Simulation summary

Compound & Functional & Remark & Energy relative to the free atom (at the transition state for passing through) [eV] & Energy relative to an adatom on the pristine sheet (at the transition state for passing through) [eV] \\
\hline
one Li atom on a free-standing 1H-TaS2 monolayer with a top-bottom S vacancy pair at the closest possible separation & r²SCAN+rVV10 on rev-vdW-DF2 geometries & this method missed its lab check; noisy, as this method makes the sheet falsely magnetic & -0.26 & 3.26 \\